Task: estimate the r2SCAN on r2SCAN+rVV10 geometries result for a C atom (bonded to 2 H, C and Zn, and to Al of the surface; C-C 1.54 Å, C-Zn 2.18 Å, C-surface Al 2.13 Å) of intact adsorbed ZnEt2 on bare α-Al2O3(0001) (coverage 0.73 per nm²) (remark: at best metastable, as a reacted form is lower).
Answer: Bader charge of C (ground state) -0.62 e, Bader charge of C (with the core hole, counting its charge) -1.30 e and adsorbate's gain of Bader electrons with the core hole (which overstates the charge transfer) 0.17

Q: What does r2SCAN on r2SCAN+rVV10 geometries give for a C atom (in C7H6O; bonded to H and 2 C; one of 5 alike) of reacted benzaldehyde (turned into C8H9O (with CH3 from the slab, on Si)) on (101)-oriented α-cristobalite SiO$_2$ with surface concentrations of 2.4 × 10¹⁴ OSi(CH3)3/cm² and 2.4 × 10¹⁴ OH/cm² (coverage 0.61 per nm²) (remark: one of several forms of this termination; other products may be lower)?
A: The Bader charge of C (ground state) is -0.20 e, the Bader charge of C (with the core hole, counting its charge) is -1.25 e, the adsorbate's gain of Bader electrons with the core hole (which overstates the charge transfer) is 0.15 and the range of the initial-state C 1s shifts over the like atoms (highest less lowest) is 0.21 eV.

Q: What does r2SCAN on r2SCAN+rVV10 geometries give for a C atom (bonded to H, 2 C and Hf; one of 10 alike) of intact adsorbed HfCp2Cl2 on adsorbate-free Mo (110) facet (coverage 0.89 per nm²) (remark: at best metastable, as a reacted form is lower; a charge-transfer final state, so the main line may lie higher)?
A: The Bader charge of C (with the core hole, counting its charge) is -1.30 e and the adsorbate's gain of Bader electrons with the core hole (which overstates the charge transfer) is 0.80.

Task: estimate the r2SCAN on r2SCAN+rVV10 geometries result for a C atom (in C6H18HfN3O3; bonded to 3 H and N; one of 5 alike) of the adsorbed product of the step O-Hf(NMe2)3* + O3 → O-Hf(NMe2)2(NMeCH2-OOOH)* (earlier: Hf(NMe2)4 binds at O-H and loses NMe2 as HNMe2) on ($\bar{1}$11)-oriented monoclinic HfO$_2$ after surface hydroxylation (2.3 × 10¹⁴ terminal and 2.3 × 10¹⁴ bridging OH groups/cm²) (coverage 0.76 per nm²) (remark: the product may have lower forms).
Answer: Bader charge of C (ground state) 0.33 e, Bader charge of C (with the core hole, counting its charge) -0.78 e, adsorbate's gain of Bader electrons with the core hole (which overstates the charge transfer) 0.16 and range of the initial-state C 1s shifts over the like atoms (highest less lowest) 0.56 eV

Task: estimate the r2SCAN on r2SCAN+rVV10 geometries result for a C atom (in C8H20N2Si; bonded to N and 3 C; C-N 1.51 Å, C-C 1.52 to 1.53 Å) of reacted SiH2(NHtBu)2 (split into C8H21N2Si (on Ru) and H (on Ru)) on adsorbate-free Ru (0001) facet (coverage 0.63 per nm²) (remark: other products may be lower).
Answer: Bader charge of C (ground state) 0.35 e, Bader charge of C (with the core hole, counting its charge) -0.72 e and adsorbate's gain of Bader electrons with the core hole (which overstates the charge transfer) 0.55

Q: What does DFT-r2SCAN give for carbon on the silicon site next to hydrogen in an interstitial position in 4H-SiC (P6$_3$mc) (4H polytype, charge +1, on the Si site with 4 C at 1.88 to 1.89 Å, atom: C with 3 C at 1.53 to 1.54 Å, part of the defect)?
A: The Bader charge of C (ground state) is -0.03 e.

Q: What does r2SCAN on r2SCAN+rVV10 geometries give for a C atom (in C4F5; bonded to C and 2 F; one of 2 alike) of reacted hexafluorobutadiene (split into C4F5 (on Ti) and F (on Ti)) on bare, unpassivated (100) TiN (coverage 0.86 per nm²) (remark: other products may be lower)?
A: The Bader charge of C (ground state) is 0.80 e, the Bader charge of C (with the core hole, counting its charge) is 0.12 e, the adsorbate's gain of Bader electrons with the core hole (which overstates the charge transfer) is 0.76 and the range of the initial-state C 1s shifts over the like atoms (highest less lowest) is 0.19 eV.